* W14Os3Ir15 (space group P21/m), (001) surface, slab: large: RPBE adsorption energy of N by RPBE -1.14 eV, adsorption energy of O by RPBE -0.25 eV, adsorption energy of N less that of O by RPBE -0.90 eV
* zinc-blende MnS: r2SCAN+rVV10 bulk modulus 62 GPa [observed: MnS (Fm-3m): bulk modulus = 72 GPa]